{"formula": "Ag3VSSe3", "sg": "No. 160", "xc": "r²SCAN", "remark": "doubtful", "electron effective mass [electron masses]": 3.80}
{"formula": "RhIn2", "sg": "No. 225", "xc": "HSE06", "volume [Å³ per atom]": 21.0}
{"formula": "Ti3TeSe", "sg": "Cmcm", "xc": "LDA", "calculated band gap [eV]": 0.00}
{"formula": "La10Ag8LiZn", "sg": "No. 139", "xc": "HSE06", "density of states within about 0.4 eV of the Fermi level [states/eV per atom]": 0.808}